| formula | symmetry | case | functional | remark | result |
|---|---|---|---|---|---|
| AlAuO2 | P3m1, No. 156 | - | PBE+U+D3(BJ) | doubtful | density of states within about 0.2 eV of the Fermi energy 0.492 states/eV per atom |
| NbP | P63/mmc | on the lattice of VP | LDA | - | density of states within about 0.2 eV of the Fermi energy 0.351 states/eV per atom; average band velocity magnitude at EF 4.329 10⁵ m/s |
| tin | R-3, No. 148 | - | revTPSS | - | density of states within about 0.2 eV of the Fermi energy 0.213 states/eV per atom |
| GdBaSi4 | Immm, No. 71 | +2% biaxial strain in the (010) plane, other dimensions held | PBEsol | - | density of states within about 0.2 eV of the Fermi energy 0.542 states/eV per atom; spin polarization around the Fermi energy -20.79 %; maximum local spin moment 6.739 μB; total energy per atom referenced to zero strain 8.800 meV/atom; mean in-plane stress (negative in compression) 3.102 GPa |
| strontium subnitride | R-3m, No. 166 | - | PBEsol | - | density of states within about 0.2 eV of the Fermi energy 0.323 states/eV per atom; average band velocity magnitude at EF 4.671 10⁵ m/s |
| HfTiNb2N4 | Pmm2 | - | PBEsol | - | density of states within about 0.2 eV of the Fermi energy 0.423 states/eV per atom |
| gold dioxide | Cmcm, No. 63 | - | rev-vdW-DF2 | - | density of states within about 0.2 eV of the Fermi energy 0.783 states/eV per atom |
| full-Heusler SnRh2Mn | - | - | PBEsol | - | density of states within about 0.2 eV of the Fermi energy 0.495 states/eV per atom; average band velocity magnitude at EF 4.140 10⁵ m/s; spin polarization around the Fermi energy 5.21 %; maximum local spin moment 3.718 μB |
| ordered Ba0.5Sr0.5MoO3 | P4/mmm, No. 123 | - | AM05 | doubtful | density of states within about 0.2 eV of the Fermi energy 0.352 states/eV per atom |
| ordered Si0.5Sn0.5 | Cm, No. 8 | - | r2SCAN | doubtful | density of states within about 0.2 eV of the Fermi energy 0.035 states/eV per atom |
| ordered In0.5Ga0.5As0.5Sb0.5 | R3m, No. 160 | -4.5% biaxial strain in the (0001) plane, other dimensions held | PBE | - | density of states within about 0.2 eV of the Fermi energy 0.136 states/eV per atom; total energy per atom referenced to zero strain 43.47 meV/atom; mean in-plane stress (negative in compression) -5.583 GPa |
| Ag2PdSn | P3m1 | - | PBEsol | doubtful | density of states within about 0.2 eV of the Fermi energy 0.371 states/eV per atom |